Computed values

Langmuir–Hinshelwood step cyclo[C(C(CH)(CH₃))CHCHC(CH₃)CHCH](a) + O(a) → cyclo[C(C(C)(CH₃))CHCHC(CH₃)CHCH](a) + OH(a) over Ru(0001) by r2SCAN+rVV10//rev-vdW-DF2 (remark: not checked against measurements) -> reaction energy relative to isolated adsorbed species, without coadsorbate interactions 0.54 eV
splitting of SiH₂CH₃* into CH₃* and SiH₂* on the C54-TiSi₂(111) surface with silicon as the outermost layer by optB88-vdW//rev-vdW-DF2 (remark: not checked against measurements) -> reaction energy relative to isolated adsorbed species, without coadsorbate interactions 0.30 eV
dried non-crystalline SiO₂ featuring exposed, strained Si sites and free OH groups at an areal density of 1.4 nm⁻², reaction Si2H6 → SiH2(SiH3)* + H* (opening one of the surface's Si-O bonds), A = 1.45 nm² per cell by r2SCAN+rVV10 (remark: not checked against measurements; one patch of a glass that a learned potential made; the slab has a lower form) -> energy of the adsorbed products relative to the separated reactants -1.69 eV
clean W(110) surface, reaction MoCl5 → MoCl4* + Cl* at a full inhibitor layer of tris(dimethylamino)(methyl)silane (bound by SiMe(NMe2)3 → SiC5H15N2* + C2H6N*; 1.3 per nm²), less one molecule per cell,, A = 1.48 nm² per cell by rev-vdW-DF2//r2SCAN+rVV10 (remark: not checked against measurements; other bonds change too) -> energy of the adsorbed products relative to the separated reactants -6.56 eV
splitting of surface-bound AlH₂(Me-amd) into AlH₂ and Me-amd adsorbates on the (111) face of rhodium, Me-amd: N,N'-dimethylacetamidinate by r2SCAN+rVV10//rev-vdW-DF2 (remark: this method puts whole depositions too far uphill; a bond is so stretched that an adsorbate may be little more than its pieces; the slab's lower magnetic state isn't used) -> reaction energy relative to isolated adsorbed species, without coadsorbate interactions 0.62 eV
clean Mo(110) surface, reaction MoO2Cl2 → MoO2Cl* + Cl* at a full inhibitor layer of hexamethyldisilazane (bound by SiMe3(NHSiMe3) → SiC3H10N* + SiC3H9*; 1.3 per nm²), less one molecule per cell,, A = 1.54 nm² per cell by optB88-vdW//r2SCAN+rVV10 (remark: not checked against measurements) -> energy of the adsorbed products relative to the separated reactants -5.09 eV
surface reaction AlBr₂Cl* → AlBrCl* + Br* on the Al-terminated γ-TiAl(110) surface by r2SCAN+rVV10//rev-vdW-DF2 (remark: this method puts whole depositions too far uphill; the slab's lower magnetic state isn't used) -> reaction energy relative to isolated adsorbed species, without coadsorbate interactions 0.11 eV
H-capped silicon (100)-(2×1) surface, one H on each atom of the dimers, reaction Si-H* + SiCl4 → Si-SiCl3* + HCl, A = 1.18 nm² per cell by r2SCAN+rVV10 (remark: not checked against measurements; other bonds change too) -> energy of the adsorbed products relative to the separated reactants 0.30 eV, reaction energy including product desorption, relative to the separated reactants 0.47 eV, energy of desorption of the volatile product 0.17 eV
H-covered Si₀.₅Ge₀.₅(001), 2×1 reconstructed, reaction H* + H* → H2(g) (recombinative desorption) at neighbouring atoms of two dimers in one row (Si-H and Si-H), A = 2.46 nm² per surface cell by rev-vdW-DF2//r2SCAN+rVV10 (remark: not checked against measurements; one random arrangement of the alloy) -> reaction energy to the separated products 2.26 eV, energy change of reaction up to the adsorbed products 2.21 eV, energy required to desorb the gaseous product 0.05 eV
the reaction cyclo[CH(SiI3)CHCHCHCH]* → cyclo[CH(SiI2)CHCHCHCH]* + I* on Si-terminated NbSi2(10-12) by r2SCAN+rVV10//rev-vdW-DF2 (remark: not checked against measurements; a bond is so stretched that an adsorbate may be little more than its pieces) -> reaction energy relative to isolated adsorbed species, without coadsorbate interactions -1.72 eV
the reaction NH3* → NH2* + H* on Ir(111) precovered with 1.9 (MeCp) per nm², 1.61 nm² cell by RPBE//rev-vdW-DF2 (remark: not checked against measurements) -> reaction energy relative to isolated adsorbed species, without coadsorbate interactions 0.33 eV
reaction star-C4* → CCC* + C* on Si-terminated tetragonal WSi2(112), star-C4: three bare carbon atoms around a fourth by r2SCAN+rVV10//rev-vdW-DF2 (remark: not checked against measurements; the surface itself rearranges) -> reaction energy relative to isolated adsorbed species, without coadsorbate interactions -0.55 eV